Relaxed structures from a DFT study of these cases:
- solid Sc(thd)3; molecular crystal, an ordered model of a disordered crystal
- gaseous Sc(thd)3; an ordered model of a disordered crystal

They can include metastable forms, forms that only their symmetry keeps from distorting, and reference structures, such as a clean host or a free molecule. Many lattices were held, and may come from another functional.

The crystal (ScC33H57O6), relaxed in rev-vdW-DF2 with the lattice free:
{"group": "C2/c", "cell": {"a": 20.047, "b": 17.334, "c": 23.023, "beta": 113.31}, "sites": [["C", "4e", 0, 0.1472, 0.75], ["C", "4e", 0, 0.346, 0.25], ["C", "8f", 0.0084, 0.1006, 0.3994], ["C", "8f", 0.0122, 0.4018, 0.8998], ["C", "8f", 0.0487, 0.1338, 0.1522], ["C", "8f", 0.0525, 0.1086, 0.7344], ["C", "8f", 0.0548, 0.4314, 0.6429], ["C", "8f", 0.0559, 0.3847, 0.2991], ["C", "8f", 0.0666, 0.3744, 0.8811], ["C", "8f", 0.0702, 0.067, 0.3952], ["C", "8f", 0.1003, 0.4321, 0.5531], ["C", "8f", 0.1035, 0.2406, 0.7217], ["C", "8f", 0.1046, 0.1278, 0.6539], ["C", "8f", 0.1051, 0.1766, 0.075], ["C", "8f", 0.1082, 0.2618, 0.1634], ["C", "8f", 0.1104, 0.1775, 0.1432], ["C", "8f", 0.1106, 0.1527, 0.7201], ["C", "8f", 0.111, 0.2534, 0.346], ["C", "8f", 0.1127, 0.3655, 0.415], ["C", "8f", 0.1146, 0.4561, 0.621], ["C", "8f", 0.1166, 0.3413, 0.352], ["C", "8f", 0.1187, 0.4552, 0.1268], ["C", "8f", 0.1213, 0.0454, 0.5154], ["C", "8f", 0.1233, 0.2483, 0.9212], ["C", "8f", 0.1319, 0.034, 0.4537], ["C", "8f", 0.1347, 0.053, 0.9407], ["C", "8f", 0.1357, 0.3361, 0.9285], ["C", "8f", 0.1533, 0.3599, 0.9971], ["C", "8f", 0.1824, 0.1403, 0.1874], ["C", "8f", 0.1852, 0.1276, 0.7699], ["C", "8f", 0.1874, 0.4217, 0.6663], ["C", "8f", 0.1896, 0.368, 0.3509], ["C", "8f", 0.1996, 0.358, 0.9108], ["C", "8f", 0.2037, 0.0719, 0.4596], ["H", "4e", 0, 0.2099, 0.75], ["H", "4e", 0, 0.2833, 0.25], ["H", "8f", 0.0065, 0.1049, 0.4458], ["H", "8f", 0.0208, 0.3966, 0.9492], ["H", "8f", 0.0516, 0.46, 0.5179], ["H", "8f", 0.0517, 0.2613, 0.6857], ["H", "8f", 0.0518, 0.1455, 0.6172], ["H", "8f", 0.0548, 0.2044, 0.0422], ["H", "8f", 0.0571, 0.2902, 0.1329], ["H", "8f", 0.0606, 0.2317, 0.3484], ["H", "8f", 0.0608, 0.3469, 0.4167], ["H", "8f", 0.0676, 0.4282, 0.0945], ["H", "8f", 0.0717, 0.0169, 0.5144], ["H", "8f", 0.0785, 0.2305, 0.9347], ["H", "8f", 0.0831, 0.0814, 0.9346], ["H", "8f", 0.0939, 0.369, 0.5468], ["H", "8f", 0.1075, 0.1177, 0.0581], ["H", "8f", 0.1077, 0.2619, 0.7681], ["H", "8f", 0.1096, 0.0648, 0.6513], ["H", "8f", 0.11, 0.2297, 0.8721], ["H", "8f", 0.1118, 0.3402, 0.0139], ["H", "8f", 0.1129, 0.2655, 0.2125], ["H", "8f", 0.1132, 0.232, 0.3017], ["H", "8f", 0.1169, 0.4285, 0.4209], ["H", "8f", 0.1184, 0.107, 0.5261], ["H", "8f", 0.1287, 0.4375, 0.1755], ["H", "8f", 0.1444, 0.0624, 0.8974], ["H", "8f", 0.1468, 0.4491, 0.5419], ["H", "8f", 0.1477, 0.2677, 0.7118], ["H", "8f", 0.148, 0.1555, 0.6433], ["H", "8f", 0.1511, 0.2092, 0.0727], ["H", "8f", 0.1536, 0.294, 0.1593], ["H", "8f", 0.1568, 0.2271, 0.3854], ["H", "8f", 0.1572, 0.3381, 0.4549], ["H", "8f", 0.1585, 0.423, 0.0029], ["H", "8f", 0.1633, 0.4333, 0.1148], ["H", "8f", 0.1678, 0.0203, 0.5551], ["H", "8f", 0.1728, 0.2177, 0.9523], ["H", "8f", 0.1787, 0.0803, 0.9808], ["H", "8f", 0.186, 0.1394, 0.2363], ["H", "8f", 0.1869, 0.0803, 0.1731], ["H", "8f", 0.1882, 0.3585, 0.661], ["H", "8f", 0.1892, 0.3406, 0.8621], ["H", "8f", 0.1913, 0.1452, 0.8179], ["H", "8f", 0.1917, 0.0646, 0.7695], ["H", "8f", 0.1938, 0.351, 0.3063], ["H", "8f", 0.1952, 0.4311, 0.3555], ["H", "8f", 0.1969, 0.4349, 0.7156], ["H", "8f", 0.2046, 0.1337, 0.4715], ["H", "8f", 0.2054, 0.3338, 0.0285], ["H", "8f", 0.209, 0.4209, 0.9143], ["H", "8f", 0.2114, 0.0667, 0.4151], ["H", "8f", 0.2287, 0.1733, 0.186], ["H", "8f", 0.2289, 0.1552, 0.7597], ["H", "8f", 0.2323, 0.4461, 0.656], ["H", "8f", 0.2349, 0.341, 0.3904], ["H", "8f", 0.2494, 0.3293, 0.9433], ["H", "8f", 0.2496, 0.0437, 0.4978], ["O", "8f", 0.0526, 0.131, 0.2094], ["O", "8f", 0.0561, 0.0348, 0.7314], ["O", "8f", 0.0603, 0.4586, 0.304], ["O", "8f", 0.0611, 0.3756, 0.8235], ["O", "8f", 0.0696, 0.442, 0.7019], ["O", "8f", 0.0791, 0.0605, 0.3432], ["Sc", "4e", 0, 0.0574, 0.25], ["Sc", "4e", 0, 0.4492, 0.75]]}

A free molecule (33 C, 57 H, 6 O and 1 Sc atoms), relaxed in rev-vdW-DF2:
97
pbc="F F F"
H -4.234 -0.644 -1.914
H 2.512 2.975 2.616
H 2.279 -3.084 -0.929
H -4.489 3.131 -1.689
H -3.949 3.793 -3.255
H -2.787 3.621 -1.906
H -2.421 2.45 -4.767
H -1.864 0.825 -4.28
H -1.244 2.266 -3.43
H -5.385 1.056 -2.915
H -4.305 0.13 -3.998
H -4.82 1.771 -4.442
H -4.735 -3.059 2.002
H -5.033 -1.33 1.678
H -3.456 -1.852 2.33
H -3.137 -4.388 0.546
H -1.844 -3.194 0.876
H -2.278 -3.601 -0.807
H -5.35 -3.638 -0.366
H -4.545 -2.868 -1.75
H -5.678 -1.93 -0.733
H -0.873 4.126 3.875
H -1.224 3.209 5.365
H -1.823 2.618 3.786
H 1.632 4.023 4.446
H 1.214 3.109 5.913
H 2.404 2.444 4.774
H -0.109 0.975 5.799
H 1.04 0.29 4.616
H -0.699 0.363 4.222
H 3.794 4.334 -1.618
H 2.42 4.867 -0.612
H 2.189 3.567 -1.813
H 4.858 2.06 -1.247
H 3.259 1.278 -1.453
H 4.229 0.96 0.011
H 5.165 3.888 0.441
H 4.578 2.823 1.737
H 3.832 4.428 1.485
H -0.499 -2.806 -4.613
H -0.816 -3.381 -2.954
H -1.169 -1.686 -3.385
H 1.888 -3.599 -4.426
H 1.6 -4.181 -2.772
H 2.946 -3.053 -3.106
H 1.418 -1.223 -5.086
H 2.449 -0.623 -3.758
H 0.759 -0.067 -3.888
H 2.016 -3.425 3.686
H 0.77 -3.733 2.446
H 0.866 -2.132 3.225
H 3.955 -1.87 3.204
H 2.832 -0.565 2.707
H 4.128 -1.101 1.603
H 3.825 -4.133 2.096
H 3.997 -3.393 0.49
H 2.621 -4.481 0.836
O -1.803 1.453 -1.077
O -2.045 -0.689 0.579
O -0.419 1.553 1.983
O 1.146 1.907 -0.212
O 0.142 -0.612 -1.506
O 0.915 -0.818 1.075
C -3.395 -0.286 -1.328
C 1.749 2.513 1.999
C 1.652 -2.236 -0.674
C -2.801 0.934 -1.7
C -3.014 -1.028 -0.193
C 0.552 2.11 2.618
C 1.984 2.422 0.613
C 0.911 -1.62 -1.699
C 1.622 -1.807 0.666
C -3.651 3.161 -2.404
C -2.132 1.826 -3.906
C -4.523 1.132 -3.596
C -4.272 -2.126 1.646
C -2.68 -3.445 0.208
C -4.891 -2.701 -0.718
C -0.985 3.113 4.294
C 1.462 3.01 4.844
C 0.123 0.892 4.725
C 2.893 3.991 -1.084
C 3.946 1.732 -0.724
C 4.262 3.552 0.974
C -0.471 -2.52 -3.549
C 1.905 -3.305 -3.365
C 1.425 -0.931 -4.024
C 1.461 -2.974 2.847
C 3.398 -1.44 2.356
C 3.265 -3.693 1.256
C -3.302 1.745 -2.902
C -3.737 -2.319 0.214
C 0.313 2.3 4.121
C 3.28 2.938 -0.027
C 0.963 -2.116 -3.151
C 2.447 -2.5 1.761
Sc -0.401 0.542 0.163

A free molecule (33 C, 57 H, 6 O and 1 Sc atoms), relaxed in rev-vdW-DF2:
97
pbc="F F F"
H -1.318 1.077 4.378
H 3.444 -2.043 -2.455
H -2.786 1.265 -2.519
H 2.408 0.879 5.098
H 3.057 2.536 4.962
H 3.1 1.437 3.551
H 1.848 4.286 3.585
H 0.333 3.882 2.732
H 1.88 3.203 2.159
H 0.177 1.858 5.924
H -0.651 3.115 4.959
H 0.888 3.48 5.767
H -3.598 -2.904 3.798
H -1.94 -2.607 4.389
H -2.217 -2.959 2.661
H -4.769 -1.196 2.329
H -3.399 -1.253 1.175
H -3.935 0.309 1.852
H -3.556 0.819 4.335
H -2.731 -0.376 5.378
H -4.362 -0.708 4.754
H 2.492 -3.976 1.506
H 4.133 -3.849 0.817
H 3.261 -5.404 0.751
H 4.458 -3.963 -1.732
H 3.581 -5.51 -1.725
H 3.042 -4.2 -2.797
H 0.47 -4.27 -0.034
H 1.258 -5.697 -0.775
H 0.696 -4.349 -1.802
H 4.74 2.385 -2.766
H 5.115 1.166 -1.518
H 3.732 2.271 -1.291
H 2.674 2.148 -4.223
H 1.653 2.046 -2.755
H 1.563 0.768 -3.997
H 4.617 0.592 -4.523
H 3.548 -0.816 -4.342
H 5.007 -0.657 -3.32
H -3.078 4.391 0.869
H -3.611 2.689 0.8
H -2.006 3.089 1.472
H -3.509 4.626 -1.607
H -4.051 2.936 -1.7
H -2.759 3.526 -2.785
H -1.261 5.238 -0.675
H -0.458 4.134 -1.825
H -0.155 3.964 -0.075
H -2.939 -3.332 -3.122
H -3.48 -2.346 -1.736
H -1.844 -3.057 -1.732
H -1.158 -2.468 -4.699
H -0.047 -2.157 -3.328
H -0.449 -0.846 -4.471
H -2.788 0.169 -4.485
H -4.038 -0.44 -3.361
H -3.47 -1.457 -4.704
O 1.12 0.762 2.149
O -0.96 -0.946 1.773
O 1.565 -1.981 0.279
O 2.02 0.465 -0.815
O -0.667 1.501 0.023
O -0.645 -0.906 -1.209
C -0.825 0.671 3.502
C 2.838 -1.585 -1.681
C -2.023 0.919 -1.83
C 0.445 1.173 3.165
C -1.459 -0.382 2.813
C 2.297 -2.417 -0.685
C 2.702 -0.183 -1.688
C -1.565 1.807 -0.839
C -1.542 -0.396 -1.971
C 2.51 1.745 4.425
C 1.309 3.485 3.055
C 0.332 2.697 5.228
C -2.628 -2.448 3.543
C -3.789 -0.76 2.078
C -3.389 -0.256 4.503
C 3.141 -4.311 0.686
C 3.458 -4.418 -1.801
C 1.151 -4.602 -0.831
C 4.295 1.691 -2.035
C 2.242 1.462 -3.476
C 4.179 -0.102 -3.789
C -2.739 3.357 0.697
C -3.167 3.59 -1.765
C -0.921 4.201 -0.827
C -2.613 -2.597 -2.369
C -0.851 -1.727 -3.944
C -3.15 -0.722 -3.949
C 1.128 2.27 3.99
C -2.815 -0.944 3.261
C 2.534 -3.933 -0.679
C 3.371 0.692 -2.758
C -2.116 3.235 -0.709
C -2.06 -1.339 -3.068
Sc 0.474 -0.215 0.428
